Task: estimate the vdW-DF3-opt1 result for Zr6Hf2ON (Fm-3m, cubic).
Answer: calculated E_g 0.00 eV

Task: estimate the DFT-LDA result for the (001) face of Ir2MgO6 (P42/mnm, tetragonal) (thickness t = 4.6 Å) (remark: doubtful: it includes the strain energy of another functional's geometry).
Answer: surface energy 3.55 J m⁻²

Q: What does HSE12s give for a neutral nickel antisite on the vanadium site (Ni(V)) (site 1 of 2) in NiV3O8 (C2, monoclinic) (24-atom host supercell)?
A: The total spin moment per cell is 7 Bohr magnetons and the maximum atom-resolved spin moment is 2.273 Bohr magnetons.

Task: estimate the r²SCAN result for bismuth substituting for tellurium (Bi(Te)) (site 1 of 3) in Sr6SeTe5 (C2/m, monoclinic) (1 of 15 replaced).
Answer: unit cell dimension a 8.165 Å, b-axis lattice constant 14.00 Å, lattice parameter c 8.158 Å, mean dopant–neighbour distance over the 6 closest atoms 3.396 Å and ΔV/V (per-atom volumes) 0.466 %

Task: estimate the HSE result for a neutral native sulfur interstitial (S(i)) in In2S5 (Cc, monoclinic) (in the indium-rich limit, using a cell of 28 atoms) (remark: doubtful: this method may have relaxed the cell to another structure than the given one).
Answer: defect formation enthalpy ΔH_f 2.01 eV

Q: What does r²SCAN give for the (11-20) surface of TiMo2RuN4 (P-3m1) (5.7 Å film)?
A: The calculated E_g is 0.00 eV.

Task: estimate the MS-PBEl result for Ru5Zr4Sc (P4/mmm, tetragonal).
Answer: density of states within about 0.2 eV of the Fermi energy 0.276 states/eV per atom

Task: estimate the EV93 result for the (010) surface of Ta3O7F (Cmmm) (5.3 Å film).
Answer: calculated E_g 2.57 eV

Q: What does r²SCAN give for molybdenum substituting for tungsten (Mo(W)) in Rh6WMg (P4/mmm, tetragonal) (1 of 4 replaced)?
A: The unit cell dimension a is 5.437 Å, the lattice parameter c is 3.816 Å, the mean dopant–neighbour distance over the 12 closest atoms is 2.693 Å and the ΔV/V (per-atom volumes) is -0.050 %.

Task: estimate the PET-OMAD-S (machine-learned potential) result for AlYC (Cmcm, orthorhombic).
Answer: G_Hill 72.04 GPa, VRH Young's modulus 173.9 GPa, Poisson's ratio ν_H in the Hill approximation 0.207, longitudinal sound speed in the polycrystalline material 6.625 km s⁻¹, transverse elastic wave velocity in the polycrystal 4.025 km s⁻¹ and Debye temperature (elastic) 526.3 K

Task: estimate the GGA-PBEsol result for ThFe4P12 (Im-3).
Answer: unit cell dimension a 7.723 Å
In experiments on ThFe4P12 (Im-3), a = 7.8 Å (filled skutterudite).

Q: What does DFT-LDA give for gold substituting for palladium (Au(Pd)) in NiPdFe3Mn (Pm, monoclinic) (1 of 6 replaced) (remark: doubtful: a reported test of magnetic order or of stability may not show what is said of it)?
A: The total spin moment per cell is 72.71 Bohr magnetons and the maximum atom-resolved spin moment is 3.040 Bohr magnetons.

Q: What does PBEsol+D3(BJ) give for cubic antiperovskite Na3TeH?
A: The G_Hill is 22.73 GPa, the VRH Young's modulus is 54.08 GPa, the elastic constant C11 is 57.50 GPa, the elastic constant C12 is 14.77 GPa, the elastic constant C44 is 23.69 GPa and the Poisson's ratio ν_H in the Hill approximation is 0.189.

Task: estimate the optPBE-vdW result for gallium substituting for tin (Ga(Sn)) in cubic SnBaO3 (1 of 8 replaced).
Answer: calculated maximum bandgap in the neighbourhood of the Fermi energy 1.040 eV and calculated occupied-unoccupied gap 0.000 eV
Experimentally, undoped SnBaO3 (perovskite, Pm-3m) has a band gap of 3.1 eV.

Task: estimate the PBEsol+DMFT result for the (100) face of Co2TmB2C (I4/mmm, tetragonal) (thickness t = 3.5 Å).
Answer: maximum dynamically screened moment of a d shell in the paramagnetic state 0.328 Bohr magnetons, largest equal-time local magnetic moment of any d shell 1.451 Bohr magnetons and quasiparticle mass renormalisation 1.539

Q: What does r²SCAN give for Ti4C3As (C2/m)?
A: The unit cell dimension a is 5.460 Å, the b-axis lattice constant is 3.149 Å, the lattice parameter c is 11.09 Å, the mass per unit volume is 5.340 g/cm3, the avg. NN distance r_NN is 2.196 Å and the average distance d_avg from As to the 6 nearest atoms is 2.626 Å.

Task: estimate the HSE result for Ta substituting for Ti in Ti3AlC (Pm-3m) (1 in 24).
Answer: substitutional energy 0.72 eV

Task: estimate the GGA-PBEsol result for bismuth substituting for selenium (Bi(Se)) in a sheet of GaSe (1 of 18 replaced).
Answer: calculated maximum bandgap in the neighbourhood of the Fermi energy 1.615 eV and calculated occupied-unoccupied gap 0.000 eV

Q: What does vdW-DF2 give for MgLa4Co (F-43m)?
A: The density of states within about 0.4 eV of the Fermi energy is 1.200 states/eV per atom.

Q: What does HSE give for the (001) surface of Rh2B (Pnnm) (7.9 Å film)?
A: The work function is 5.08 eV.

Task: estimate the sX-LDA result for a neutral arsenic-site vacancy (V(As)) (next to 3 Al and 1 In) in Al2InAs3 (Cmc21, orthorhombic) (36-atom host supercell).
Answer: total spin moment per cell 1 Bohr magnetons and maximum atom-resolved spin moment 0.125 Bohr magnetons

Q: What does LMBJ give for iridium substituting for silicon (Ir(Si)) in eulytine (Bi4Si3O12) (1 of 6 replaced)?
A: The total spin moment per cell is 3 Bohr magnetons and the maximum atom-resolved spin moment is 1.925 Bohr magnetons.

Task: estimate the r²SCAN result for CuK2Rb3P2 (R-3m, rhombohedral) (remark: doubtful).
Answer: hole conductivity effective mass (directional harmonic mean) 1.576 m_e

Task: estimate the r²SCAN result for indium substituting for magnesium (In(Mg)) in MnMgRb2F6 (Fm-3m, cubic) (1 of 4 replaced) (remark: doubtful).
Answer: calculated occupied-unoccupied gap 0.491 eV